Computed values

* ScZn3InO6 [R3m]: PBEsol (remark: doubtful) mean electronic relative permittivity 4.953, long-wavelength refractive index (mean over directions) 2.225
* CsKSb2SSe3 [P1], -2.25% biaxial strain in the (001) plane: HSE06 computed smallest direct gap 2.345 eV